Simulation summary

LDA gives a cubic TiNiZnIn(110) slab (F-43m) (4.4 Å film) an E_vac − EF of 4.66 eV.

r2SCAN gives an orthorhombic Sr2Ni3(110) slab (Cmce) (4.5 Å film) an E_vac − EF of 1.92 eV.